With DD-PBE0 on HSE06 geometries, we obtain for N on O's site next to a vacancy of In in bixbyite In2O3 (Ia-3) (charge +1, spin 1/2, on the In site with 6 O at a mean 2.19 Å, about C1 symmetry, nucleus: In with 6 O at 2.12 to 2.30 Å, 3.04 Å from the atom with the most spin) (remark: this charge is never the stable one; the isotropic part lacks core polarization) a ¹¹⁵In isotropic hyperfine constant of 126 MHz and an axial hyperfine parameter b for indium-115 (with A∥ = a + 2b) of 5.68 MHz.